Simulation summary

According to HSE06, vanadium incorporated on the Si sublattice in orthorhombic barium orthosilicate in Pnma, orthorhombic (site fraction 1/4) has an a of 7.539 Å, a cell length b of 5.849 Å, a c-axis lattice parameter of 10.36 Å, an average bond length at the dopant site (4 nearest neighbors) of 1.768 Å and a relative change in mean atomic volume of 1.896 %.

At the r2SCAN level, Fe incorporated on the Al sublattice in delafossite cuprous aluminate in R-3m, rhombohedral (site fraction 1/16) shows an a of 2.857 Å, a c-axis lattice parameter of 16.95 Å, an average bond length at the dopant site (6 nearest neighbors) of 2.007 Å and a relative change in mean atomic volume of 0.900 %.

At the PBEsol level, Si incorporated on the As sublattice in AsCeNi in P-6m2, hexagonal (site fraction 1/8) shows an a of 4.059 Å, a c-axis lattice parameter of 3.871 Å, an average bond length at the dopant site (3 nearest neighbors) of 2.297 Å and a relative change in mean atomic volume of -0.214 %.

According to r2SCAN, La incorporated on the Mo sublattice in Cr3Si-type Mo3Sn (with 4.17% lanthanum) has an a of 5.141 Å, an average bond length at the dopant site (14 nearest neighbors) of 3.062 Å and a relative change in mean atomic volume of 2.852 %.

At the r2SCAN+rVV10 level, Ga incorporated on the Sn sublattice (site 2 of 2) in Hf3S5Se5Sn2 in P3m1, trigonal (site fraction 1/6) shows an a of 3.687 Å, a c-axis lattice parameter of 30.44 Å, an average bond length at the dopant site (6 nearest neighbors) of 2.562 Å and a relative change in mean atomic volume of -1.076 %.

According to r2SCAN, As substituting for Sn in Fe2TlSnO6 in R3 (1 in 4) has an a of 5.342 Å, a c-axis lattice parameter of 14.32 Å, an average bond length at the dopant site (6 nearest neighbors) of 1.869 Å and a relative change in mean atomic volume of 0.228 %.

At the r2SCAN level, In5AlP2As4 in P3m1 shows an a of 4.208 Å and a c-axis lattice parameter of 20.82 Å.

At the r2SCAN level, Al2Ba6O17SSb4 in C2/m, monoclinic shows an a of 10.16 Å, a cell length b of 5.774 Å and a c-axis lattice parameter of 14.36 Å.

At the r2SCAN level, Fe incorporated on the Co sublattice in Co2Ti2Y in I4/mmm, tetragonal (site fraction 1/10) shows an a of 4.124 Å, a c-axis lattice parameter of 9.846 Å, an average bond length at the dopant site (5 nearest neighbors) of 2.417 Å and a relative change in mean atomic volume of 0.043 %.

At the r2SCAN level, As incorporated on the N sublattice (next to 3 Hf and 3 Sc) in Hf2N4Sc3 in C2/m, monoclinic (site fraction 1/12) shows an a of 10.72 Å, a cell length b of 3.283 Å, a c-axis lattice parameter of 7.986 Å, an average bond length at the dopant site (6 nearest neighbors) of 2.472 Å and a relative change in mean atomic volume of 5.271 %.

At the r2SCAN level, Bi incorporated on the Si sublattice in Si2TaZr2 in P4/mbm, tetragonal (with 25% bismuth) shows an a of 7.036 Å, a c-axis lattice parameter of 3.827 Å, an average bond length at the dopant site (9 nearest neighbors) of 2.906 Å and a relative change in mean atomic volume of 7.545 %.

At the r2SCAN level, Ga incorporated on the Zn sublattice in Nb3Zn in Pm-3n, cubic (site fraction 1/8) shows an a of 5.150 Å, an average bond length at the dopant site (12 nearest neighbors) of 2.873 Å and a relative change in mean atomic volume of 0.137 %.

According to r2SCAN, RhYZn in P31m, trigonal has an a of 7.100 Å and a c-axis lattice parameter of 3.864 Å.

According to r2SCAN, Al2In2N3P in P3m1, trigonal has an a of 3.425 Å, a c-axis lattice parameter of 11.68 Å, a theoretical density of 4.992 g/cm3, an avg. NN distance rNN of 2.034 Å and a closest atom–atom distance of 1.872 Å.

At the r2SCAN level, La substituting for Sr in SrCa7 in Fm-3m (1 in 4) shows an a of 11.23 Å, an average bond length at the dopant site (12 nearest neighbors) of 3.913 Å and a relative change in mean atomic volume of -1.087 %.

According to r2SCAN, In substituting for Si (site 1 of 10) in GeSi13C2 in Cm (1 in 26) has an a of 12.98 Å, a cell length b of 7.267 Å, a c-axis lattice parameter of 6.427 Å, an average distance from the dopant site to its nearest neighbor of 2.229 Å and a relative change in mean atomic volume of 1.716 %.